According to r2SCAN+rVV10 on rescaled rev-vdW-DF2 geometries, interstitial oxygen just below the aluminum-terminated (001) surface of θ-phase CuAl2 (adsorbate density 9.6 O nm⁻² (7/cell), lowest-energy subsurface position of the weakest-bound atom for depths down to 2.15 Å, remaining adsorbates on the surface) (remark: the same calculation in rev-vdW-DF2 missed its lab check on pure metals; the layer reconstructs the surface, and other reconstructions may be lower; a host atom moved far off its site) has an E − E(O on surface) of -0.16 eV.
At the BEEF-vdW on rescaled rev-vdW-DF2 geometries level, subsurface interstitial O under the Si-terminated TaSi2(10-12) surface (the most weakly bound atom of an adsorbed layer of 4.9 O atoms/nm² (5 per cell), with the others left on the surface, most stable site 2.15 to 4.3 Å deep) (remark: the same calculation in rev-vdW-DF2 missed its lab check on pure metals) shows an E − E(O on surface) of 3.14 eV.
At the BEEF-vdW on rescaled rev-vdW-DF2 geometries level, an interstitial O atom beneath the CoSi2(111) surface with Si termination (adsorbate density 4.0 O nm⁻² (2/cell), lowest-energy subsurface position of the weakest-bound atom for depths down to 2.58 Å, remaining adsorbates on the surface) (remark: the same calculation in rev-vdW-DF2 missed its lab check on pure metals; the thin clean slab is slightly more stable with its upper planes slid) shows an E − E(O on surface) of 1.59 eV.
At the rev-vdW-DF2 level, atomic oxygen incorporated interstitially just below the (111)-oriented Rh surface (5.3 O/nm² adlayer (3 per cell), weakest-bound atom placed in its most stable position 2.15 to 4.3 Å beneath the surface, all others adsorbed) (remark: this method missed its lab check on pure metals) shows an E − E(O on surface) of 3.04 eV.